First-principles data

Within PBE, NiPdSi in No. 216 is found to have a DOS at the Fermi level of 0.605 states/eV per atom and a mean magnitude of the group velocity on the Fermi surface of 6.744 10⁵ m/s. Si2CGe in I-42d (+2% biaxial strain in the (001) plane, other dimensions held) was studied in PBEsol (remark: doubtful: the gap is so narrow that the bands may be inverted), where its effective mass of electrons equals 0.25 m_e.